Formula & Space group & Case & Method & Result \\
\hline
Al3 Mn4 & I4/mmm & - & DFT-PBEsol & bulk modulus 190 GPa \\
Mo2RuNiSi2 & R3m & neutral Si vacancy (10-fold site), 24-atom cell, from the pure elements & DFT-PBEsol & formation energy 2.70 eV \\